formula & space group & theory & N(E) within ~0.4 eV of E$_F$ [states/eV per atom] \\
\hline
Pd$_5$BiAs & P4/mmm, tetragonal & DFT (PBEsol) & 0.529 \\